B hopping along O-Si⁴⁺-O at a thick rough Si(001)/SiO2 interface, model C (around 34: Si-O-Si 150° and 149°) with charge +1 | r2SCAN (VASP, relaxed, arrangements: 3) | energy change in the hop: -1.64 eV